Calculated properties

When silicon calcium oxynitride glass (Ca/(Si+Ca) = 0.41, N/(N+O) = 0.17) is calculated with r²SCAN+rVV10 (remark: a learned potential made the glass), the mass per unit volume is 2.823 g/cm^3, the elastic modulus (E) is 83.2 GPa, the mean cation coordination number is 4.88, the mean bond length ⟨d⟩ is 2.043 angstrom and the energy of formation is -2.83 eV atom⁻¹.